Computed values

Crystal; Space group; Functional; Result
Rh4Cr; #87; r²SCAN; "colour CIELAB (L*) 89; colour CIELAB (a*) 1; colour CIELAB (b*) 1; colour CIELAB (C*) 2"
Mg5La; #191; r²SCAN; "interband ε2 (0.5 eV) 77; interband ε2 (0.75 eV) 54; interband ε2 (1 eV) 39; interband ε2 (1.25 eV) 37; interband ε2 (1.5 eV) 34; interband ε2 (2 eV) 17"
Sr2ZnPtO6; P21/c; r²SCAN; site moments (Pt) 0.58 μB
MoZnO4; #15; r2SCAN+rVV10; "field gradient Vzz (Zn) 6.09 ×10²¹ V/m²; field gradient's asymmetry (Zn) 0.29; quadrupole coupling size (Zn) 18.0 MHz; highest NQR line (Zn) 5.30 MHz; field gradient Vzz (Mo) 12.4 ×10²¹ V/m²; field gradient's asymmetry (Mo) 0.69"
Pu2CoBa3O9; #164; r2SCAN+U; volume 15.3 Å³/atom
NpPtSr2O6; #12; r²SCAN; "hole mass (at 2° from c) 1.4 m_e; hole mass (along b) 2.2 m_e; hole mass (at 2° from the normal to the bc plane) 24 m_e"
C8H15FN6O4S; P-1; r2SCAN+rVV10; energy of formation -0.46 eV/atom
AuPd2As; #63; r²SCAN; states at the Fermi level 0.27 per eV per atom
InNaK2P2; #72; r2SCAN+rVV10; "quadrupole coupling size (Na) 2.12 MHz; highest NQR line (Na) 1.07 MHz; field gradient Vzz (In) 0.80 ×10²¹ V/m²; field gradient's asymmetry (In) 0.58; quadrupole coupling size (In) 14.8 MHz; highest NQR line (In) 2.41 MHz"
Sn4Co2Y3; #12; r²SCAN; "log moment slope with log volume 1.13; hydrostatic bulk modulus 75.9 GPa"
CrNb2Si6; #21; r²SCAN; bulk modulus 170 GPa
Ga2Pd2CaBa; #164; r²SCAN; "states at the Fermi level per eV per atom of its element (Ba 5d) 0.50; states at the Fermi level per eV per atom of its element (Ca 3d) 0.31; states at the Fermi level per eV per atom of its element (Pd 4d) 0.16; states at the Fermi level per eV per atom of its element (Ga 4s) 0.045; states at the Fermi level per eV per atom of its element (Ga 4p) 0.72"